First-principles data

PBEsol run on HfTiMoNi (space group P4mm) finished: (ρλ)_ab = 8.482 10⁻¹⁶ Ω m², (ρλ)_c = 15.35 10⁻¹⁶ Ω m², Poisson's ratio ν_H in the Hill approximation = 0.347, speed of sound (longitudinal, polycrystalline) = 4.906 km s⁻¹, polycrystalline transverse sound velocity = 2.375 km s⁻¹, Debye temperature from elastic constants = 319.1 K